Simulation summary

With DFT-r2SCAN, we obtain for a dilute C solute in δ′-NbN in P63/mmc a heat of solution of carbon on the nitrogen sublattice of -0.72 eV, a heat of solution of carbon on the nitrogen sublattice at the solubility limit of 0.03 eV and a ΔV per C-for-N substitution of 0.8 Å3.